Computed values

Calculations on decohesion at a (0001) layer of interstitial hydrogen atoms in hexagonal elemental ruthenium (Ru) in #194 (5.26 H per nm² or 1 per 3 primitive cells of the plane, neutral cell, cut between atomic planes 2.13 Å apart) with RPBE on rescaled r²SCAN geometries yield a change in the relaxed work of separation per H atom (its segregation energy from the crystal to the new surface, negative if it embrittles) of -0.96 eV and a relative change in the relaxed work of separation (from the pure crystal's) of -16.3 %.